clean InP(110), etch step COF2(g) → COF (on 1 P) + F (on 1 In) (COF2 breaking its C-F bond), 1.47 nm² cell by rev-vdW-DF2//r2SCAN+rVV10 (remark: not checked against measurements) → reaction energy (from the separated reactants to the product) -1.02 eV
monoclinic hafnium oxide, W–Sr complex (W$_{\mathrm{Hf}}$–Sr$_{\mathrm{Hf}}$), charge -2, spin 1, about C1 symmetry, nucleus: Sr with 7 O at 2.27 to 2.47 Å, part of the defect, 3.34 Å from the atom with the most spin by HSE06 hybrid DFT (remark: the isotropic part lacks core polarization) → principal ⁸⁷Sr hyperfine value (smallest in size) -0.70 MHz, principal ⁸⁷Sr hyperfine value (middle in size) -0.77 MHz, principal ⁸⁷Sr hyperfine value (largest in size) -1.14 MHz
interstitial O near the interface of amorphous Al2O3 on bixbyite In2O3(001), 0.0 Å into the amorphous Al2O3 from interface 2, bonded to 1 Al + 1 In + 1 O at charge +2, bonded to 4 In at charge -2, Fermi level at the VBM of bixbyite In2O3, against O2 molecules by r2SCAN meta-GGA (remark: one site in one model; not checked against measurements) → formation energy (charge +1) 0.58 eV, formation energy (charge 0) 1.21 eV
zinc blende gallium antimonide (F$\bar{4}$3m, #216), Zn interstitial defect (Zn$_{\mathrm{i}}$), neutral by DFT (PBEsol) (remark: from a small supercell, whose images affect the defect strongly; the host's gap nearly or wholly closes in this functional) → stretching force constant between Zn and Ga (the 4 nearest Ga) 1.6 eV/Å², stretching force constant between Zn and Sb (the 6 nearest Sb) 1.0 eV/Å²
clean monoclinic ZrO$_2$(001), ordered monolayer of the sulfonic acid C8H18O3S (R-SO3H → RSO3* + H*, R = octyl, H* on a surface anion), 2.48 molecules per nm², 2 per cell by rev-vdW-DF2 (remark: this kind of calculation missed its lab check; such changes were mostly too negative; the surface may rebuild to a lower form; includes a rearrangement of the surface) → change in work function on coating (the step in the vacuum level, with no band bending) -1.05 eV
gas-phase protolysis Ni(CH2CHCH2)2 + CH3C(O)OH → Ni(CH2CHCH2)(CH3C(O)O) + CH3CHCH2 by ωB97M-V//ωB97X-D3(BJ) (remark: this method missed its lab check on activation energies) → activation enthalpy at 298 K (from separated reactants, singlet path) 39.3 kJ/mol
4H-silicon carbide, B–Al complex (B$_{\mathrm{C}}$–Al$_{\mathrm{Si}}$), in its lowest form at each charge by DD-r2SCAN (remark: not checked against measurements) → relaxation volume (charge -1, Fermi level at the valence band top) 8.4 Å³, relaxation volume (charge -1, Fermi level at the conduction band bottom) 7.9 Å³, slope of the formation energy with tensile biaxial strain in the (001) plane (charge -1, Fermi level at the valence band top) -165 meV/%, slope of the formation energy with tensile strain under uniaxial stress along [100] (charge -1, Fermi level at the valence band top, minimum over orientations) -109 meV/%, slope of the formation energy with tensile strain under uniaxial stress along [100] (charge -1, Fermi level at the valence band top, maximum over orientations) -44 meV/%
transition state of the gas-phase oxidative addition NbCp(CO)3 + SiH2Cl2 → NbH(SiHCl2)Cp(CO)3, singlet path, step 2 of 2 by ωB97X-D3(BJ) → magnitude of the imaginary frequency 133 cm-1, C-H distance (additional bond between the two reactants) 1.87 Å, C-H Mayer bond order (additional bond between the two reactants) 0.14, C-Si distance (additional bond between the two reactants) 2.65 Å, C-Si Mayer bond order (additional bond between the two reactants) 0.13, total Hirshfeld charge on the first reactant's atoms 0.24 e